compound & space group & system & functional & remark & result \\
\hline
Ba$_3$Zn$_2$P$_4$ & C2/m, no. 12 & - & HSE06 & doubtful: the gap is so narrow that the bands may be inverted & m$_e$* 0.34 m₀ \\
LiK$_2$Rb$_2$F$_5$ & C2/m, no. 12 & - & r²SCAN & - & average distance from the Li site to its 6 nearest neighbors 2.378 Å \\
BaZnOTe & P3m1 & - & PBEsol & - & Debye temperature (elastic) 211.5 K \\
WRuIrCu & Pmmm, no. 47 & - & AM05 & - & volume per atom 13.5 Å³ per atom \\
Mg2RuGa3 & R-3m & - & PBEsol & - & frequency of the lowest Γ-point optical mode (negative values denote imaginary frequencies) 52.24 cm^-1 \\
SrCoO$_6$Br & P312, no. 149 & -1% [0001] uniaxial strain & HSE06+BSE & - & E$_b$ (lowest direct exciton) 1.072 eV; lowest bright exciton energy 2.265 eV \\
CsRb$_7$Te$_4$ & Pm, no. 6 & - & WC & doubtful: it includes the strain energy of another functional's geometry & formation energy from the elements -0.98 eV atom⁻¹ \\
VP & P$\bar{6}$m2, no. 187 & - & r²SCAN & - & electrical resistivity at 300 K 25.2 micro-ohm cm \\